Computed values

- Cd3Zn2O5 (R-3m), +2% uniaxial strain along [0001]: PET-MAD-S 1.6 (machine-learned potential) E_strain 2.674 meV/atom, uniaxial stress (tension positive) 3.743 GPa
- L10 NiFe (P4/mmm), -0.75% biaxial strain in the (001) plane: PET-OMat-S (machine-learned potential) E_strain 0.871 meV/atom, average of the two in-plane principal stresses (tension taken as positive) -1.700 GPa
- BaSrHfZrO6 (F-43m), +2% biaxial strain in the (001) plane: DFT (PBE) E_strain 11.60 meV/atom, average of the two in-plane principal stresses (tension taken as positive) 6.332 GPa
- ordered InAs₀.₅Sb₀.₅ (P-4m2), (100) plane strained biaxially by -0.75%: DFT (r2SCAN) E_strain 1.030 meV/atom, average of the two in-plane principal stresses (tension taken as positive) -0.711 GPa
- ilmenite-type ZnSnO₃ (R-3), (0001) plane strained biaxially by +3%: rigid-ion Morse (force field) E_strain 20.94 meV/atom, average of the two in-plane principal stresses (tension taken as positive) 9.547 GPa
- α-AuO₂F₆, -2% axial strain in the [100] direction: rev-vdW-DF2 E_strain 0.585 meV/atom, uniaxial stress (tension positive) -0.492 GPa
- ordered Ge₀.₇₅Si₀.₂₅ (P-4m2), (100) biaxial strain, ε_∥ = -3%, ε_⊥ = 0: GFN1-xTB (tight binding) E_strain 24.82 meV/atom, average of the two in-plane principal stresses (tension taken as positive) -5.910 GPa
- Sr2MoCrO6 (P4/mmm), +2% biaxial strain in the (001) plane: PET-OMat-S (machine-learned potential) (remark: not the ground state) E_strain 9.161 meV/atom, average of the two in-plane principal stresses (tension taken as positive) 5.707 GPa
- Li₄Fe₃NiO₈ (R-3m), (0001) plane strained biaxially by -2.4%: PET-OMat-S (machine-learned potential) E_strain 11.90 meV/atom, average of the two in-plane principal stresses (tension taken as positive) -8.915 GPa
- GaAlO₃ (R32), (10-10) biaxial strain, ε_∥ = -3.6%, ε_⊥ = 0: PBE+SOC E_strain 41.59 meV/atom, average of the two in-plane principal stresses (tension taken as positive) -21.31 GPa
- CuZr (Cm), (010) plane strained biaxially by -1%: PET-OMAD-S (machine-learned potential) E_strain 1.310 meV/atom, average of the two in-plane principal stresses (tension taken as positive) -1.289 GPa
- ordered MgS₀.₅Te₀.₅ (P3m1), (11-20) biaxial strain, ε_∥ = +2.4%, ε_⊥ = 0: PET-OMAD-S (machine-learned potential) E_strain 8.917 meV/atom, average of the two in-plane principal stresses (tension taken as positive) 2.071 GPa
- CsKMoF₆ (F-43m), +0.8% axial strain in the [111] direction: PET-OMat-S (machine-learned potential) E_strain 0.051 meV/atom, uniaxial stress (tension positive) 0.092 GPa
- In₂GaAlO₆ (Cm), (001) biaxial strain, ε_∥ = +3%, ε_⊥ = 0: SevenNet-0 (machine-learned potential) E_strain 18.31 meV/atom, average of the two in-plane principal stresses (tension taken as positive) 7.693 GPa
- LaPb₂TaO₆ (C2/m), (001) biaxial strain, ε_∥ = +3%, ε_⊥ = 0: DFT (PBEsol) E_strain 20.43 meV/atom, average of the two in-plane principal stresses (tension taken as positive) 7.048 GPa
- GaSe, 2D sheet, both in-plane lattice constants changed by +1%: DFT (PBEsol) E_strain 1.379 meV/atom, mean in-plane 2D stress (positive = tensile) 0.844 N/m
- β-CuCl, (0001) plane strained biaxially by -1%: SevenNet-l3i5 (machine-learned potential) E_strain 0.763 meV/atom, average of the two in-plane principal stresses (tension taken as positive) -0.613 GPa
- TaWN2 (Imm2), +1.5% biaxial strain in the (001) plane: PET-MAD-S 1.6 (machine-learned potential) E_strain 8.289 meV/atom, average of the two in-plane principal stresses (tension taken as positive) 8.269 GPa
- Cu₃In₂AlO₆ (C2/m), +1.5% axial strain in the [001] direction: PET-MAD-S 1.6 (machine-learned potential) E_strain 0.870 meV/atom, uniaxial stress (tension positive) 1.502 GPa
- YRu₃Si₂ (P6/mmm), (10-10) biaxial strain, ε_∥ = +3%, ε_⊥ = 0: DFT (PBEsol) E_strain 38.24 meV/atom, average of the two in-plane principal stresses (tension taken as positive) 12.28 GPa
- MnCoPtNi (Imma), (001) biaxial strain, ε_∥ = -3%, ε_⊥ = 0: MACE-MPA-0 (machine-learned potential) E_strain 40.51 meV/atom, average of the two in-plane principal stresses (tension taken as positive) -18.09 GPa
- KNaNiF₄ (Fmm2), (110) plane strained biaxially by +2%: PET-OMat-S+D3(BJ) (machine-learned potential) E_strain 3.181 meV/atom, average of the two in-plane principal stresses (tension taken as positive) 1.730 GPa
- TaNbO₅ (Pmc2₁), -0.75% axial strain in the [010] direction: DFT (PBE) E_strain 0.186 meV/atom, uniaxial stress (tension positive) -0.209 GPa
- orthorhombic MgSiN₂ (Pna2₁), sheared by +1.2% between the [001] and [010] axes: MACE-MPA-0 (machine-learned potential) E_strain 0.563 meV/atom, shear stress σ_s 1.387 GPa